First-principles data

DFT-LDA gives cubic ordered Si0.125Ge0.875 in P-43m, #215 a compression modulus of 77 GPa.